Simulation summary

We ran PBE+D3(BJ) on Mo3S8Ta (space group P-6m2) (under biaxial strain of +1.5% in the (0001) plane) and found that its lattice strain perpendicular to the (0001) planes is -0.403 %.

We ran PBEsol on CoNiO3 (space group R-3) (under biaxial strain of -3% in the (0001) plane) and found that its lattice strain perpendicular to the (0001) planes is 3.264 %.

We ran PBEsol on Sr3HfTi2O9 (space group P-3m1) (-3% biaxial strain in the (0001) plane) and found that its lattice strain perpendicular to the (0001) planes is 2.447 %.

We ran PBEsol on C2HfSi (space group P6_3mc) (under biaxial strain of -2.25% in the (0001) plane) and found that its lattice strain perpendicular to the (0001) planes is 2.016 %.

We ran PBE+D3(BJ) on S4SnV (space group P3m1) (under biaxial strain of -2.25% in the (0001) plane) and found that its lattice strain perpendicular to the (0001) planes is 1.365 %.

When MoSe2Te2W (space group P-6m2) (under biaxial strain of +1% in the (0001) plane) is calculated with rev-vdW-DF2, the lattice strain perpendicular to the (0001) planes is -0.484 %.

We ran PBE on Cl3CsTi (space group P6_3/mmc) (under biaxial strain of -0.5% in the (0001) plane) and found that its lattice strain perpendicular to the (0001) planes is 0.191 %.

We ran PBE+D3(BJ) on In2SSe (space group P-3m1) (under biaxial strain of -3% in the (0001) plane) and found that its lattice strain perpendicular to the (0001) planes is 1.919 %.

We ran PBE+D3(BJ) on Mo2S2SeTe (space group P3m1) (under biaxial strain of +1.2% in the (0001) plane) and found that its lattice strain perpendicular to the (0001) planes is -0.459 %.

We ran PBEsol on AlAsGaSb (space group R3m) (under biaxial strain of +1.6% in the (0001) plane) and found that its lattice strain perpendicular to the (0001) planes is -0.851 %.

When O3SnZn (space group R32) (under biaxial strain of +2% in the (0001) plane) is calculated with PBEsol, the lattice strain perpendicular to the (0001) planes is -1.744 %.

We ran PBE on Co5Cu3 (space group P-6m2) (under biaxial strain of -1.2% in the (0001) plane) and found that its lattice strain perpendicular to the (0001) planes is 0.759 %.

When Ag2BrCl (space group R-3m) (under biaxial strain of +1.5% in the (0001) plane) is calculated with PBE, the lattice strain perpendicular to the (0001) planes is -2.191 %.

We ran PBEsol on AsNi2P (space group P-6m2) (under biaxial strain of +3% in the (0001) plane) and found that its lattice strain perpendicular to the (0001) planes is -2.484 %.

We ran PBEsol on LaRu3Si2 (space group P6/mmm) (under biaxial strain of -2.4% in the (0001) plane) and found that its lattice strain perpendicular to the (0001) planes is 2.779 %.

When GeSi13 (space group R3m) (under biaxial strain of +2.4% in the (0001) plane) is calculated with PBEsol, the lattice strain perpendicular to the (0001) planes is -1.021 %.

When NbS8W3 (space group P-6m2) (under biaxial strain of +2.4% in the (0001) plane) is calculated with PBE+D3(BJ), the lattice strain perpendicular to the (0001) planes is -0.645 %.

We ran PBEsol on Hf2MoN4Nb (space group P-6m2) (under biaxial strain of +0.5% in the (0001) plane) and found that its lattice strain perpendicular to the (0001) planes is -0.315 %.

When AsCdPTi (space group R3m) (under biaxial strain of -2% in the (0001) plane) is calculated with PBEsol, the lattice strain perpendicular to the (0001) planes is 3.060 %.

When HgIn (space group R-3m) (under biaxial strain of -0.75% in the (0001) plane) is calculated with PBE, the lattice strain perpendicular to the (0001) planes is 0.788 %.

When Ag3In (space group P-3m1) (under biaxial strain of +1.2% in the (0001) plane) is calculated with r2SCAN, the lattice strain perpendicular to the (0001) planes is -0.952 %.

When MgScGaO4 (space group R3m) (-0.8% biaxial strain in the (0001) plane) is calculated with PBEsol, the lattice strain perpendicular to the (0001) planes is 0.784 %.

We ran PBE+D3(BJ) on Mo2S3Se5W2 (space group P3m1) (under biaxial strain of -0.8% in the (0001) plane) and found that its lattice strain perpendicular to the (0001) planes is 0.288 %.

We ran PBE on O3SrTi (space group P6_3/mmc) (under biaxial strain of +1.2% in the (0001) plane) and found that its lattice strain perpendicular to the (0001) planes is -0.679 %.